DFT results

formula  symmetry  case  theory  remark  result
NbTa₂W₅  Pm  -  HSE06  -  density of states within about 0.2 eV of the Fermi level 0.481 states/eV per atom
NbSn₂Se₂Te₄  P3m1  -  LDA  -  density of states within about 0.2 eV of the Fermi level 0.766 states/eV per atom
Cu3Au-type PdCu₃  -  +1.5% uniaxial strain along [110]  LDA  doubtful: the k-mesh, or the interpolation on it, may be too coarse  density of states within about 0.2 eV of the Fermi level 0.386 states/eV per atom; mean Fermi velocity 6.789 10⁵ m/s
BaLaTi2C5  P4/mmm  -  PBEsol  -  density of states within about 0.2 eV of the Fermi level 0.448 states/eV per atom; shear modulus (Hill average) 54.96 GPa; Young's modulus (Hill average) 143.7 GPa; elastic constant C11 270.9 GPa; elastic constant C12 52.29 GPa; elastic constant C13 88.68 GPa